Simulation summary

At the PBEsol level, the (010) face of orthorhombic Cu2SiTe3 (#43) (18.7 Å thick layer) (remark: doubtful) shows a workfunction of 4.78 eV.
At the rVV10 level, MgBi2 (C2/m) shows a density of electronic states g(E) within roughly 0.2 eV on either side of the Fermi level of 0.417 states/eV per atom.
At the PBEsol level, the (010) face of monoclinic bismuth gallium selenide BiGaSe3 (#11) (7.8 Å thick layer) shows an average nearest-neighbour interatomic distance of 2.498 Å, a slab thickness between the outermost nuclei of 6.757 Å and a shortest interatomic distance of 2.315 Å.
At the r²SCAN level, cubic antiperovskite Ca3GeO (#221) shows a polycrystalline longitudinal sound velocity of 6.464 km s⁻¹, an aggregate shear-wave velocity V_S of 4.090 km s⁻¹ and a θ_D from the mean sound velocity of 485.8 K.
According to r2SCAN+D3(BJ), the (010) face of orthorhombic Cu2GeS2Se (#44) (11.2 Å thick layer) has an ionisation energy of 4.67 eV.
At the HSE06 level, the (101) face of tetragonal Sc6C2Bi3 (#139) (8.7 Å thick layer) (remark: doubtful: it includes the strain energy of another functional's geometry) shows a specific surface energy of 0.96 J m-2.
At the PBEsol level, triclinic ZnLuGaSeTe3 (#1) shows an average volume per atom of 31.1 Å^3/atom.
According to HSE06, the (100) surface of CaMnRhP2 (I-4m2) (5.9 Å film) has a calculated VBM–CBM gap of 0.00 eV.
According to HISS, the (100) face of orthorhombic intermetallic VIr5 (#65) (7.6 Å thick layer) has a density of electronic states g(E) within roughly 0.2 eV on either side of the Fermi level of 0.642 states/eV per atom.
At the r²SCAN level, the neutral Ag vacancy (site 6 of 7) in monoclinic intermetallic Pt5Ag7 (#6) (supercell of 36 atoms) shows a density of electronic states g(E) within roughly 0.4 eV on either side of the Fermi level of 0.470 states/eV per atom.
According to GAM, monoclinic intermetallic MgY2Zn2Cd2 (#12) has an E_f of -0.12 eV/atom.
At the HSE06 level, the (11-20) face of trigonal SrSnTeO6 (#149) (8.0 Å thick layer) shows a specific surface energy of 1.28 J m-2.
At the SOGGA level, hexagonal intermetallic SrAg3Al2 (#191) (remark: doubtful: it includes the strain energy of another functional's geometry) shows an E_f of -0.23 eV/atom.
At the MACE-MPA-0 (machine-learned potential) level, a Ti substitutional on Ta in tetragonal intermetallic TaAu4 (#139) (1-in-5 replacement) shows an energy of substitution of -0.66 eV.
At the PBEsol level, the (010) face of monoclinic scandium vanadate (ScVO4) (#13) (15.6 Å thick layer) shows an E_vac − E_CBM of 5.58 eV.
According to r²SCAN, an Al substitutional on Ge in orthorhombic barium zinc germanide Ba4Zn3Ge (#25) (1-in-4 replacement) has a density of electronic states g(E) within roughly 0.4 eV on either side of the Fermi level of 0.817 states/eV per atom.
At the PET-OMat-S (machine-learned potential) level, tetragonal CsRbK2Na4Se4 (#107) shows an E_f of -1.09 eV/atom.
According to SevenNet-l3i5 (machine-learned potential), a Mo substitutional on Fe in hexagonal intermetallic MnFe (#187) (1-in-18 replacement) has an energy of substitution of 0.21 eV.
At the PBEsol level, the (110) face of tetragonal intermetallic Zr3Mn2Au (#123) (8.9 Å thick layer) shows an average nearest-neighbour interatomic distance of 2.667 Å, a slab thickness between the outermost nuclei of 6.822 Å and a shortest interatomic distance of 2.565 Å.
According to HSE06, a neutral O vacancy (next to 2 La and 2 Lu) in LaY2Lu3O9 (Cm) (30-atom cell) has a calculated largest energy gap near the Fermi level of 3.454 eV and a calculated energy gap between occupied and unoccupied states of 1.320 eV.
At the r²SCAN level, the (110) face of tetragonal yttrium aluminum silicide YAlSi (#109) (7.2 Å thick layer) shows a specific surface energy of 1.20 J m-2.
At the PBEsol level, RuCo3 (P-6m2) shows an average volume per atom of 11.2 Å^3/atom.
At the r²SCAN level, the (10-10) face of Hf2AlN MAX phase (#194) (13.7 Å thick layer) shows a workfunction of 3.91 eV.
According to r²SCAN, tetragonal intermetallic ZrHg (#123) has a calculated VBM–CBM gap of 0.00 eV.
At the PBEsol level, a Co substitutional on Fe in cubic intermetallic Nb6FeSn (#200) (1-in-4 replacement) shows a density of electronic states g(E) within roughly 0.4 eV on either side of the Fermi level of 1.019 states/eV per atom, a spin polarization around the Fermi energy of 13.29 % and a maximum site-projected spin moment of 1.165 μ_B.
According to r2SCAN+SOC, the (110) face of tetragonal lanthanum oxide La2O (#123) (12.8 Å thick layer) (remark: doubtful: it includes the strain energy of another functional's geometry) has a specific surface energy of 0.69 J m-2.
At the vdW-DF3-opt2 level, Nb substituting for W (next to 8 W) in Ta4W5 (I4/mmm) (1 in 15) shows a density of electronic states g(E) within roughly 0.4 eV on either side of the Fermi level of 0.722 states/eV per atom.
At the PBEsol level, a neutral interstitial B atom in tetragonal LaMnSiN (#129) (32-atom cell, μ_i = μ_i(pure element)) shows a formation energy E_f of -0.14 eV.
According to PBEsol, a neutral Pd vacancy (site 5 of 5) in TiPd14Sn (P4/mmm) (32-atom cell, from the pure elements) has a formation energy E_f of 1.52 eV.
At the LDA level, copper molybdate-III (#2) (remark: not the ground state) shows a total magnetic moment per atom of 0.17 μB per atom.
According to r2SCAN+rVV10, a N substitutional on O in monoclinic Zr3C2O (#12) (1-in-6 replacement) has an energy of substitution of 1.84 eV.
According to PBEsol, an In substitutional on Co in B2 cobalt monosilicide (In doping level: 6.25%) has a density of electronic states g(E) within roughly 0.4 eV on either side of the Fermi level of 0.741 states/eV per atom, a spin polarization around the Fermi energy of -20.93 % and a maximum site-projected spin moment of 0.484 μ_B.